- Sc2NiSi2 (space group P4/mbm): r²SCAN magnetization M 0.00 μB per atom